Calculated properties

Ca2O6SSe in Pmn2_1, no. 31 was studied in PBE, where its volume equals 14.7 Å³/atom.
BiSbSTe2 in C2/m was studied in PBE+D3(BJ), where its volume equals 29.5 Å³/atom.
Within PBE, Cd3SSe2 in Imm2, no. 44 is found to have a volume of 28.5 Å³/atom.
Within PBE, Au4Br3Cl in Imm2, no. 44 is found to have a volume of 31.4 Å³/atom.